[ωB97M-V/SMD//B3LYP-D4] aqueous In-O scission with H2O2 as the etching species (no O-O cleavage, InCl2(H2O)-OIn(OH)2(H2O) cluster for In2O3), 3 further explicit waters, etchant at 1 mol/L, a path on which the metal first binds the new group (remark: this method missed its lab check; in ωB97M-V/SMD it lies below a neighboring minimum, so is no barrier from that side; includes the metal's uptake of water; the metal may hold too few waters; forms with a further bridge, which can be much lower, were left out): Gibbs energy of the second transition state relative to the separated reactants (H transfer, 25 °C) = -53.5 kJ/mol
[ωB97M-V/C-PCM//B3LYP-D4] the aqueous cleavage of the Ge-Si bond of GeH(SiH3)F-SiH3 (a cluster model of SiGe) by OH⁻, 3 further explicit waters, etchant at 1 mol/L, associative path (remark: this method missed its lab check): Gibbs energy of the second transition state relative to the separated reactants (Ge-Si breaks, 25 °C) = 91.0 kJ/mol